gas-phase dissociative ionization e⁻ + InMe(iBu) → In(iBu) + CH3⁺ + 2 e⁻ by r2SCAN-D4//ωB97X-D3(BJ) (remark: not checked against measurements) → minimum energy thermochemically required for the reaction at 0 K 11.28 eV
Al (Fm-3m), F-F pair (F off-centre on a vacant Al site), 108-site supercell, 2.56 Å apart, on lattice sites 2.82 Å apart, sharing no host neighbours, one F beside 2 Al, one F beside 3 Al by PBEsol on rescaled r2SCAN geometries (remark: the same calculation in r2SCAN missed its lab check on indium's pairs in Cu and Ag; takes r2SCAN's k-mesh correction, which is too large for this functional; may include binding to the vacancy beside F; the interaction reaches far, so further shells and periodic images may matter) → binding energy E_b (positive values indicate an attractive interaction) 0.737 eV
gas-phase dissociative ionization e⁻ + Al(tBu)2 → Al(tBu) + tBu⁺ + 2 e⁻ by ωB97M-V//ωB97X-D3(BJ) (remark: not checked against measurements) → minimum energy thermochemically required for the reaction at 0 K 7.84 eV
gas-phase reaction [ZnCl(SMe)]2 → 2 ZnCl(SMe) by ωB97M-V//PBE0-D3(BJ) (remark: not checked against measurements) → ΔH_diss at 298 K 126.6 kJ mol⁻¹, G(products) − G(reactants) at 298 K and 1 bar 73 kJ mol⁻¹, G(products) − G(reactants) at 500 K and 1 bar 34 kJ mol⁻¹, G(products) − G(reactants) at 700 K and 1 bar -5 kJ mol⁻¹